## L12 Au$_{3}$Cu, -1.5% uniaxial strain along [111]
PET-OMAD-S (machine-learned potential) results
strain energy: 1.266 meV/atom
stress along the uniaxial loading direction (positive for tension): -1.756 GPa

## monoclinic As2 In5 P2 Sb1 (Cm, No. 8), +1.6% uniaxial strain along [100], other dimensions held
DFT (PBEsol) results
strain energy: 2.276 meV/atom
stress along the uniaxial loading direction (positive for tension): 1.603 GPa